Calculated properties

r²SCAN+U predicts that Ba10CuZn4W5O30 in P-1 has a magnitude of ms(Cu) with SOC of 0.74 μB and a net spin moment with SOC of 1.00 μB per formula unit.